an extra Be atom in hydrogenated amorphous silicon carbonitride (SiCN:H) with 39% H, charge +2, Fermi level at mid-gap, mean over cells' lowest sites; r2SCAN+rVV10 on r2SCAN geometries (remark: not checked against measurements; the glass is a bond-switching model; the glass settled further in some cells); solution energy (against bulk Be) 1.89 eV; solution energy (against a free Be atom) -2.00 eV
interstitially incorporated Mo in amorphous Si4O5N2, charge 0, mean over cells' lowest sites; PBEsol on r2SCAN geometries (remark: not checked against measurements; a learned potential made the glass); solution energy (against bulk Mo) 3.88 eV; solution energy (against a free Mo atom) -3.24 eV
interstitially incorporated Ga in amorphous Al2O3, charge +1, Fermi level at mid-gap, mean over cells' lowest sites; DD-PBE0 on r2SCAN geometries (remark: not checked against measurements; a learned potential made the glass); solution energy (against a free Ga atom) -2.28 eV
Ta2N [P-31m, #162], Li_Ta center, rich limits set by the pure elements or spontaneous vacancies, ignoring other compounds; RPBE on r2SCAN geometries (remark: not checked against measurements); solution energy (Ta-rich, Li from bulk Li) 0.78 eV; solution energy (N-rich, Li from bulk Li) -0.40 eV
TaN [P-6m2], Mo on Ta's site; DFT (r2SCAN) (remark: not checked against measurements); solution energy (against bulk Mo and bulk Ta) 1.52 eV
an extra Ru atom in amorphous SiOCN with 11% H, charge +3, Fermi level at mid-gap, mean over cells' lowest sites; r2SCAN+rVV10 on r2SCAN geometries (remark: not checked against measurements; the glass is a bond-switching model); solution energy (against bulk Ru) 9.28 eV; solution energy (against a free Ru atom) 2.61 eV
amorphous SiOCN with 11 at.% H (Si40O40N18C10H14 model), one HCl molecule, at one cell's lowest site, centred 2.7 Å from the nearest atom of the undisturbed glass, closest contact H to O 1.74 Å; rev-vdW-DF2 on r2SCAN+rVV10 geometries (remark: not checked against measurements; the glass is a bond-switching model; for the intact gas, which may also react with the glass); solution energy (from the free gas, negative if bound) -0.58 eV
Ta [Im-3m], Cl trapped at a vacancy, Cl next to 5 Ta, including the vacancy's formation, Cl taken from Cl2 gas; PBEsol on rescaled r2SCAN geometries (remark: not checked against measurements); solution energy (without zero-point energy) 1.45 eV; solution energy (with zero-point energy from r2SCAN) 1.47 eV